Within r²SCAN+D4, In6Se5S (space group Cm) (remark: doubtful: it includes the strain energy of another functional's geometry) is found to have a formation energy from the elements of -0.68 eV atom⁻¹.